First-principles data

Mg4In3 (space group I4/mmm) / r²SCAN / hyperbolic bandwidth 0.00 eV / average interband ε₂ between 800 and 2500 nm 61